Calculated properties

According to r2SCAN, CdSiN₂ in I4̄2d, no. 122 has a ν of the strongest IR band of 683 1/cm, an integrated molar absorption coefficient of the strongest IR band of 1373 km/mol, a total IR intensity of 4499 km/mol and a highest LO frequency of the IR-active modes of 1004 1/cm.
According to r2SCAN + SOC, electrons in MgHgSe2 in P3m1 (remark: The undoped crystal's own electrons and holes change the coefficient by 10 μV/K or more up to 10¹⁸ per cm³ at 900 K, and the second set's often at heavier doping and lower temperature too. Those values hang on the gap, and on giving electrons and holes the same relaxation time. r2SCAN usually makes a gap too narrow. HSE06 gives these bands a gap of 1.03 eV) has a Seebeck coefficient (1e+18 cm⁻³ doping, 900 K) of -309 uV/K and a Seebeck coefficient (1e+19 cm⁻³ doping, 900 K) of -168 uV/K.
At the r2SCAN + SOC level, Ag₂HgGeTeS₃ in Cm, no. 8 (remark: The undoped crystal's own electrons and holes change the coefficient by 10 μV/K or more up to 10¹⁸ per cm³ at 300 K, up to 10¹⁹ at 600 K and up to 10²⁰ at 900 K, and the second set's often at heavier doping and lower temperature too. Those values, of which some even have their sign reversed, hang on the gap, and on giving electrons and holes the same relaxation time. r2SCAN usually makes a gap too narrow. HSE06 gives these bands a gap of 0.80 eV) shows a carrier concentration n = p in the undoped material at room temperature of 4.7e+16 per cm³, a carrier concentration n = p in the undoped material at 600 K of 1.9e+18 per cm³ and a carrier concentration n = p in the undoped material at 900 K of 8.3e+18 per cm³.
According to r2SCAN, La₃Y₁₃O₂₄ in C2, no. 5 has a volume of 16 Å³ per atom.